First-principles data

monoclinic La<sub>2</sub>CoPtO<sub>6</sub> (lanthanum cobalt platinum oxide) [No. 14] by r2SCAN+U → size of the spin moment per cobalt atom with spin-orbit interaction included 2.56 μB